First-principles data

[PET-OMat-S (machine-learned potential)] Ga3AlN4 (gallium aluminum nitride) in P3m1, no. 156, Ga_i⁰, relative to the pure elements, supercell of 32 atoms: formation energy = 8.34 eV
[PET-OMAD-S (machine-learned potential)] W4MoN5 (tungsten molybdenum nitride) in P-6m2, no. 187, V_N⁰ (site 2 of 3), relative to the pure elements, supercell of 40 atoms: formation energy = 0.52 eV
[LAK] Mg7Al in P-6m2, neutral Al vacancy, 48-atom cell, Al-rich (remark: doubtful: it includes the strain energy of another functional's geometry): formation energy = 0.55 eV
[vdW-DF-C09] H2Al2SO3, V_O⁰ (site 3 of 3) in a sheet, relative to the pure elements, supercell of 32 atoms (remark: doubtful: it includes the strain energy of another functional's geometry): formation energy = 4.55 eV
[DFT-PBE] Ba2YTi3O8 in P4/mmm, neutral O vacancy (site 3 of 3), 28-atom cell, from the pure elements: formation energy = 5.30 eV
[WC] VNbCN in P3m1, no. 156, v_Nb⁰, biaxially strained by -1.5% in the (0001) plane, supercell of 36 atoms, pure-element chemical potentials (remark: doubtful: it includes the strain energy of another functional's geometry): formation energy = 3.24 eV
[DFT-r2SCAN] Hf2Zr3NbN6 (hafnium zirconium niobium nitride) in P2/m, no. 10, O_i⁰, relative to the pure elements, supercell of 24 atoms: formation energy = -0.70 eV
[MACE-MPA-0 (machine-learned potential)] KNa4Cl5 (potassium sodium chloride) in C2/m, no. 12, Na_i⁰, relative to the pure elements, supercell of 30 atoms: formation energy = 0.70 eV